First-principles data

When an ordered monolayer of the thiol C6H5F9S (R-SH → RS* + ½ H2, R = 1H,1H,2H,2H-perfluorohexyl) on pristine (110) facet of Ta (molecular coverage 3.72 nm⁻², 2 per periodic cell) is calculated with r2SCAN+rVV10 on rev-vdW-DF2 geometries (remark: this kind of calculation missed its lab check; such changes were mostly too negative), the work function difference (coated minus uncoated) is -0.62 eV.